DFT results

crystal; symmetry; system; functional; remark; result
organosilicate glass (SiCOH) with one methyl group to each Si (modelled as Si22C22O33H66); -; reaction Si-CH3 + CH3OH → Si-OCH3 + CH4 of one molecule with one Si-CH3 bond, at one 1.84 Å bond picked as typical, with the attacked Si bonded to 3 O and 1 C, and the leaving C to 3 H and 1 Si at angles of 110°, 111° and 113° to the bond; transition-state theory on r²SCAN+rVV10; "not checked against measurements; the glass is a bond-switching model; no tunnelling or back reaction"; "log10 of the attempt frequency in s⁻¹ at 25 °C, including the zero-point energy factor 13.6; base-10 logarithm of the unimolecular rate constant in s⁻¹ for reaction of the pre-reactive complex at 400 °C -3.5; log₁₀ of the pseudo-first-order rate constant per bond in s⁻¹, in equilibrium with gas at 1 bar and 400 °C -10.1; log10 of the attempt frequency in s⁻¹ at 400 °C, including the zero-point energy factor 12.5; base-10 logarithm of the unimolecular rate constant in s⁻¹ for reaction of the pre-reactive complex at 900 °C 3.0; log₁₀ of the pseudo-first-order rate constant per bond in s⁻¹, in equilibrium with gas at 1 bar and 900 °C -4.0"
near-interface N_O plus H in an a-Al2O3/a-InGaZn4O7 stack; -; 2.2 Å into the amorphous InGaZn4O7 from interface 1; HISS; "one site in one model; a metastable level in HSE06; the passivant doesn't stay bonded at the defect; includes a wider rearrangement of the stack; its depth differs with its charge; the same calculation in HSE06 missed its lab check"; (+3/+2) charge transition level above the VBM of amorphous InGaZn4O7 1.87 eV
low quartz (silica); -; complex formed by an interstitial Cu atom and a Ga atom occupying a Si lattice site, charge +1, spin 1/2, about C1 symmetry, nucleus: Cu with 4 O at 1.85 to 2.37 Å, part of the defect and with the most spin; PBEsol on HSE06 geometries; "transition-metal guests' couplings missed their lab check; much of the isotropic part may be the PAW potential's error; the orbital term is left out, and may be large"; A_iso(⁶³Cu) 13.2 MHz
zinc-blende GaAs; F-43m; N on As's site next to O on As's site, charge 0, spin 1/2, about Cs symmetry, nucleus: As with 4 Ga at 2.45 to 2.46 Å, 6.28 Å from the atom with the most spin, mean of 2 alike; DD-PBE0 on HSE06 geometries; "this charge is never the stable one; rough, as it's sensitive to the k-mesh"; arsenic-75 quadrupolar coupling constant CQ -6.90 MHz
the product complex of the gas-phase ligand exchange Ir(acac)(cod) + SiH3N(CH3)2 → Ir(N(CH3)2)(cod) + SiH3OC(CH3)(CHC(CH3)(O)); -; "singlet; acac: acetylacetonate, cod: 1,5-cyclooctadiene"; ωB97X-D3(BJ); -; "scissile Ir–O bond distance 3.78 angstrom; MBO(Ir–O) for the bond broken during the reaction 0.00; scissile Si–N bond distance 1.89 angstrom; MBO(Si–N) for the bond broken during the reaction 0.76; Ir-N internuclear distance for the bond formed in going from reactants to products 2.14 angstrom; MBO of the Ir–N bond that forms in the reaction 0.44"
AlN(10-10) surface with one OH on every surface Al atom and one H on every surface N atom; -; etch step *Al + *OH + HI(g) → *Al-I + H2O(g) (HI turning OH into H2O), 0.93 nm² cell; r²SCAN+rVV10; "not checked against measurements; the surface is metastable, as it has a lower form"; "reaction energy ΔEr (free reactants → free products) -0.01 eV; ΔE on going from isolated reactants to isolated products at the preferred site among those tested -0.01 eV"
reaction NiCp2* → Ni(Cp)* + (Cp)* on Al-terminated Ni2Al3(10-11); -; -; rev-vdW-DF2; this method puts whole depositions too far uphill; energy change of the surface reaction, each species adsorbed on its own -3.15 eV
the reaction Ni2Al3(s) + Ni(CH2CHCH2)2(g) → 3 NiAl(s) + 7/2 C(s) + 5/2 CH4(g); -; -; r²SCAN+rVV10//rev-vdW-DF2; this method missed its lab check, putting depositions too far uphill; "electronic energy change of the reaction, ΔE -4.87 eV; reaction free energy at 200 °C with each gas at 1 bar -5.70 eV; reaction free energy at 300 °C with each gas at 1 bar -5.86 eV; reaction free energy at 400 °C with each gas at 1 bar -6.01 eV"
one Nb atom on free-standing monolayer 1H-MoSe2 with one Se vacancy in the upper face; -; -; RPBE on r²SCAN+rVV10 geometries; "not checked against measurements; from below, a trap on the path costs more to leave; the highest hop lies on one face, not in the crossing; assumes that the spin changes freely"; "top-to-bottom penetration barrier (Eb) from the as-landed adsorbed state 3.64 eV; through-layer migration barrier for an atom landing on the lower face, relative to its landing site 0.61 eV"
clean GaN(10-10); -; ordered monolayer of the phosphonic acid C6H6F9O3P (R-PO(OH)2 → RPO3H* + H*, R = 1H,1H,2H,2H-perfluorohexyl, H* on a surface anion), 3.04 molecules per nm², 1 per cell; BEEF-vdW on rev-vdW-DF2 geometries; "not checked against measurements; protons moved, so the layer isn't quite the equation's product"; grafting energy per molecule from the vapour onto the ungrafted surface (favourable when negative) -5.33 eV
amorphous In-Ga-Zn oxide (In:Ga:Zn = 1:3:6); -; "In atom (neighbours O at 2.05, 2.05, 2.10 and 2.17 Å; nearest metal Ga at 3.22 Å; 2.55 Å from the defect) at an O vacancy (charge +2; the missing O was bonded to 3 In and 1 Zn; nearest metals Zn at 2.4 Å, In at 2.4 Å, In at 2.5 Å, In at 2.7 Å and In at 2.9 Å)"; r2SCAN meta-GGA; "such values missed their lab check, which had only other elements; a learned potential made the glass; includes a lasting rearrangement of the glass"; "¹¹⁵In quadrupolar coupling constant C_Q -235 MHz; EFG asymmetry parameter η 0.79"
β-Si3N4(0001) (Cl: 6.0 nm⁻², NH: 6.0 nm⁻²); -; etch step (*N)2(*NH)SiCl + HF(g) + HF(g) → (*N)(*NH)SiClF + *NH + HF(g) (HF breaking the Si-N back bond (to *N), with a second HF as the proton's relay), 1.50 nm² cell; r²SCAN+rVV10; "this method missed its lab check on barriers; a higher saddle may lie on the way; the saddle covers only a later part of the step; the saddle covers only part of the step"; transition-state energy relative to the adsorbed products 1.38 eV